RPBE//rev-vdW-DF2 predicts that the reaction Ru(EtCp)2* + H* → Ru(EtCp)* + EtCpH* on Ru(10-15) (EtCpH: 1-ethylcyclopentadiene) (remark: the saddle is only one stage's, and another may be higher; DFT didn't follow the whole path) has an E_TS − E_IS, with the reactants adsorbed separately as the initial state of 0.99 eV.